{"compound": "Fe2Cr3O12", "space_group": "Pbcn", "method": "r2SCAN+U", "energy of formation [eV per atom]": -1.62}